Calculated properties

Compound & Space group & Case & Functional & Volume [Å³/atom] \\
\hline
ordered AlSb0.5As0.5 & P-4m2, tetragonal & (4+4) SL & PET-OMat-S (machine-learned potential) & 26.7 \\
Y3Sc2Ga2N7 & R-3m, rhombohedral & - & r2SCAN+D3(BJ)-ATM & 12.1 \\